First-principles data

DFT-PBEsol gives CuAlSe2 in P3m1 (remark: without LO-TO splitting) a maximum zone-center phonon frequency (no LO-TO splitting) of 411 cm^-1.
vdW-DF3-opt1 predicts that Ba3ZrSn2O9 in P-3m1, trigonal has a hole effective mass (harmonic mean over directions) of 1.119 m_0.
DFT-PBEsol predicts that Pt9Al2Sn in P-3m1, trigonal has a density of states within about 0.4 eV of the Fermi energy of 0.514 states/eV per atom, a G_VRH of 96.87 GPa, a Young's modulus E in the Hill approximation of 256.9 GPa, a C11 of 384.5 GPa, a C12 of 182.9 GPa and a C13 of 173.1 GPa.
DFT (r2SCAN) predicts that TiNi3Al2 in P4/mmm has a V/N of 12.3 Å3/atom.